a-HfO₂ (6.7 OH/nm²), reaction C6H5FN* + H* → FC6H4NH2 at a full inhibitor layer of FC6H4NH2 (bound by FC6H4NH2 + OH* → C6H5NF* + H2O; 3.3 per nm²), 1.19 nm² supercell by transition-state theory on r²SCAN+rVV10 (remark: this method missed its lab check on layers' densities and losses; one patch of a glass that a learned potential made; with estimated vibrations) → log10 of the site-normalised net rate (s⁻¹) at 150 °C, parallel reactions not considered -0.4, log10 of the site-normalised net rate (s⁻¹) at 250 °C, parallel reactions not considered 2.9, log10 of the site-normalised net rate (s⁻¹) at 350 °C, parallel reactions not considered 4.7, log10 of the site-normalised net rate (s⁻¹) at 450 °C, parallel reactions not considered 5.9
bare W(110), reaction [C4H9S]* + AlMe2(OiPr) → Me* + [C4H9S]AlMe(OiPr) (AlMe2(OiPr) = isopropoxodimethylaluminium) at a full inhibitor layer of butanethiol (bound by BuSH → C4H9S* + ½ H2; 6.1 per nm²), 1.48 nm² cell, gas at 10 Pa by transition-state theory on r²SCAN+rVV10 (remark: not checked against measurements; an inhibitor lifts off the surface, over an unknown barrier; from a constrained structure, not a true saddle; the final products' energy is unknown; with estimated vibrations) → log10 of the site-normalised net rate (s⁻¹) at 150 °C, parallel reactions not considered -38.8, log10 of the site-normalised net rate (s⁻¹) at 250 °C, parallel reactions not considered -31.9, log10 of the site-normalised net rate (s⁻¹) at 350 °C, parallel reactions not considered -27.2